Simulation summary

Formula & Case & Functional & Remark & Result \\
\hline
dissociation of adsorbed C2 into 2 C adatoms on Al-terminated Ni$_{2}$Al$_{3}$(10$\bar{1}$1) & - & rev-vdW-DF2 & the saddle has no imaginary mode on a rigid slab; a much lower path may exist & C···C distance in the TS, breaking bond 2.25 angstrom; net charge on the adsorbate at the saddle point (Bader partitioning) -4.53 e; zero-point energy correction to the forward activation energy -0.04 eV \\
the gas-phase ligand exchange In(CH3)3 + SnCl4 → In(CH3)2Cl + Sn(CH3)Cl3 & - & transition-state theory with Eckart tunneling on ωB97M-V//ωB97X-D3(BJ) & not checked against measurements & log10 k$_{HPL}$ at 100 °C (k in cm³/molecule/s) -17.0; log10 k$_{HPL}$ at 200 °C (k in cm³/molecule/s) -16.7; log10 k$_{HPL}$ at 300 °C (k in cm³/molecule/s) -16.4; log10 k$_{HPL}$ at 400 °C (k in cm³/molecule/s) -16.2 \\
amorphous InZnO_x (In/Zn = 1/2) & H atom (neighbours Zn at 1.65 Å (which has 4 O), Zn at 1.81 Å (4 O); nearest O at 2.42 and 2.65 Å) at interstitial H (charge -1; as H on metal; nearest metals Zn at 1.7 Å, Zn at 1.8 Å, In at 2.9 Å, Zn at 3.0 Å and Zn at 3.2 Å) & HSE06 on r2SCAN geometries & such values missed their lab check, which had only other elements; a learned potential made the glass; usually not the lowest form at this charge & quadrupolar coupling C_Q(²H) 0.054 MHz; electric-field-gradient (EFG) asymmetry η 0.41 \\
bare Rh(111) & ordered monolayer of the carboxylic acid C7HF5O2 (R-COOH → RCOO* + ½ H2, R = pentafluorophenyl), 4.02 molecules per nm², 2 per cell & rev-vdW-DF2 & this kind of calculation missed its lab check & monolayer height, measured from the uncoated surface's highest atom to the molecules' highest atom with H omitted 8.3 angstrom \\
reaction of HF$_{2}$⁻(aq) with the low-k SiOCH model cluster Si(CH$_{3}$)F$_{2}$-OSiH$_{3}$ that cleaves the Si–O bond & 3 further explicit waters, etchant at 1 mol/L, associative path & r2SCAN-D4/SMD//B3LYP-D4 & this method missed its lab check & reactant-complex free energy at 25 °C, referenced to the free reactants 25.0 kJ mol⁻¹; Gibbs energy of activation Δ‡G for TS1 measured from the isolated reactants (formation of the Si-F bond, 25 °C) 39.6 kJ mol⁻¹; ΔG(INT1, adduct) at 25 °C relative to separated reactants 19.0 kJ mol⁻¹; ΔG of the second intermediate vs. separated reactants (adduct, 25 °C) 31.1 kJ mol⁻¹; ΔG of the product complex vs. separated reactants (25 °C) 7.2 kJ mol⁻¹ \\
*CF$_{3}$C(O)$_{2}$CHC(CF$_{3}$)O + *O → *CF$_{3}$C(O)$_{2}$CC(CF$_{3}$)O + *OH on Ir(100) & - & optB88-vdW//rev-vdW-DF2 & not checked against measurements & energy of reaction with all species adsorbed separately -0.16 eV \\
clean Si(100)-p(2×2) buckled-dimer surface after addition of 13.5 Br atoms per nm² & recoil ejection of Si2Br5 from the surface, kick along the outward normal to the group Si2Br5 as a whole, which has 1 Si-Si bond to the surface and whose Si lies 3.48 Å below the highest atom, 1.18 nm² cell at 0 K & r²SCAN & this method missed its lab check on differences between elements' cohesive energies & ΔE for removal of neutral Si$_{2}$Br$_{5}$ to infinity (all atoms frozen) 2.25 eV \\
hydroxylated rutile SnO2(110), with 4.7 terminal OH and 4.7 bridging OH per nm² & etch step *Sn + *OH + HF(g) → *Sn-F + H2O(g) (HF turning OH into H2O), 1.29 nm² cell & RPBE//r2SCAN+rVV10 & not checked against measurements; sensitive to the slab's thickness & ΔE$_{ads}$ prior to reaction (< 0 when bound) -0.33 eV; relative energy of the separated products (separated reactants = 0) -0.31 eV; reaction energy ΔE at the most favourable site found (isolated reactants to isolated products) -0.31 eV \\
amorphous AlOF & ligand transfer F* + B(CH3)3 → CH3* + BF(CH3)2, which hands CH3 to a top Al atom (originally bonded to 4 F and 2 O), 1.39 nm² cell & rev-vdW-DF2//r2SCAN+rVV10 & r2SCAN+rVV10 missed its lab check on barriers; includes a rearrangement after desorption; one site of one small amorphous model; the starting site has a lower form & overall activation energy with desorption included, taken as the largest climb from any state to a later one 1.45 eV \\
amorphous InGaO_x (In/Ga = 2/1) & O atom (bonded to 1 In and 2 Ga at 1.82 to 2.06 Å), defect-free, quenched sample 6 & HSE06 on r2SCAN geometries & such values missed their lab check; a learned potential made the glass & ¹⁷O quadrupole coupling C_Q (eQV_zz/h) 5.20 MHz \\
reaction Pt(CH2)(CH3)(cod)* → Pt(CH3)(cod)* + CH2* on Pt(111) & cod: 1,5-cyclooctadiene & rev-vdW-DF2 & this method missed its lab check; an adsorbate's ring lies on the surface, and has nearly left its metal & E$_{TS}$ − E$_{IS}$, with the adsorbed reactant as initial state 0.37 eV \\
pristine ($\bar{1}$11) facet of m-ZrO$_{2}$ & Si atom (bonded to 2 H and 2 N, and to O of the surface) of intact adsorbed SiH2(NEt2)2, coverage 0.75 per nm² & r2SCAN ΔSCF on r2SCAN+rVV10 geometries & its lab check passed, but had no case like this & Si 2p3/2 core ionization energy (relative to the vacuum level of the surface with no adsorbate, calibrated using one experimental peak) 106.03 eV \\